Simulation summary

HSE predicts that MoV6 [R-3] (ε_biax = -3% in the (0001) plane) has a volume of 13.4 Å^3/atom.
r²SCAN predicts that AlCuZn [Ama2] has a density ρ of 6.441 g/cm3, a mean nearest-neighbour (NN) spacing of 2.571 Å, a unit cell dimension a of 4.510 Å, a lattice constant b of 4.528 Å, a c-axis length of 7.874 Å and an average of the 12 shortest interatomic distances from the Zn site of 2.671 Å.
r²SCAN predicts that Ga6InAs4Sb3 [Cm] (remark: without LO-TO splitting) has a highest optical phonon frequency at Γ of 255 cm⁻¹.
r²SCAN gives HfSc2In [P4/mmm] a density ρ of 6.983 g/cm3, a mean nearest-neighbour (NN) spacing of 3.121 Å, a unit cell dimension a of 3.291 Å, a c-axis length of 8.414 Å and an average of the 12 shortest interatomic distances from the In site of 3.167 Å.